HSE06 predicts that substitutional B on the C site complexed with a vacancy on the C sublattice in 4H-silicon carbide (P6<sub>3</sub>mc) (4H polytype, charge 0, spin 1/2, on the quasi-cubic site of C and the quasi-cubic site of C, about C1 symmetry, nucleus: B with 4 Si at 1.92 to 1.96 Å, part of the defect, 3.53 Å from the atom with the most spin) has a ¹¹B quadrupolar coupling constant C<sub>Q</sub> of 0.76 MHz, a quadrupolar asymmetry parameter η<sub>Q</sub> of 0.37, a N↑ − N↓ in the atom's Voronoi cell of 0.003 electrons and a p-orbital spin population in the atom's PAW sphere of 0.002 electrons.
r2SCAN on HSE06 geometries gives a B interstitial in c-boron nitride (charge 0, spin 1/2, about C2v symmetry, nucleus: B with 4 N at 1.52 to 1.57 Å, 4.51 Å from the atom with the most spin, mean of 4 alike) a ¹¹B quadrupolar coupling constant C<sub>Q</sub> of 0.23 MHz and a N↑ − N↓ in the atom's Voronoi cell of 0.005 electrons.
r2SCAN on HSE06 geometries gives substitutional As on the Si site complexed with substitutional B on the Si site in α-quartz silica (charge -1, spin 1/2, about C1 symmetry, nucleus: B with 4 O at 1.45 to 1.49 Å, part of the defect, 2.9 Å from the atom with the most spin) (remark: this charge is never the stable one) a ¹¹B quadrupolar coupling constant C<sub>Q</sub> of -0.31 MHz and a N↑ − N↓ in the atom's Voronoi cell of -0.003 electrons.
HSE06 gives B on Si's site next to interstitial Cr in diamond cubic Si (Fd-3m) (charge 0, spin 5/2, about C3v symmetry, nucleus: B with 4 Si at 2.07 to 2.17 Å and 1 Cr at 2.25 Å, part of the defect, 2.25 Å from the atom with the most spin) a ¹¹B quadrupolar coupling constant C<sub>Q</sub> of -0.64 MHz, a quadrupolar asymmetry parameter η<sub>Q</sub> of 0.00, a N↑ − N↓ in the atom's Voronoi cell of 0.065 electrons, a s-orbital spin population in the atom's PAW sphere of -0.006 electrons and a p-orbital spin population in the atom's PAW sphere of 0.012 electrons.
r2SCAN on HSE06 geometries predicts that B on Ge's site in alpha-quartz GeO2 (P3121) (charge +1, spin 1, about C1 symmetry, nucleus: B with 4 O at 1.38 to 1.56 Å, part of the defect, 1.56 Å from the atom with the most spin) (remark: a lower, rearranged state exists) has a ¹¹B quadrupolar coupling constant C<sub>Q</sub> of -1.26 MHz and a N↑ − N↓ in the atom's Voronoi cell of -0.036 electrons.
r2SCAN on HSE06 geometries predicts that substitutional B on the Si site complexed with a vacancy on the N sublattice in beta-silicon nitride (charge -1, spin 1/2, on the N site with 3 Si at a mean 1.73 Å, about Cs symmetry, nucleus: B with 3 N at 1.47 to 1.50 Å, part of the defect, 3.37 Å from the atom with the most spin) (remark: this charge is never the stable one) has a ¹¹B quadrupolar coupling constant C<sub>Q</sub> of 3.36 MHz and a N↑ − N↓ in the atom's Voronoi cell of 0.010 electrons.
r2SCAN on HSE06 geometries gives substitutional B on the Si site in sinoite (disilicon dinitride oxide) (charge +1, spin 1, about C1 symmetry, nucleus: B with 1 O at 1.42 Å and 3 N at 1.53 to 1.65 Å, part of the defect, 1.63 Å from the atom with the most spin) a ¹¹B quadrupolar coupling constant C<sub>Q</sub> of -0.95 MHz and a N↑ − N↓ in the atom's Voronoi cell of -0.028 electrons.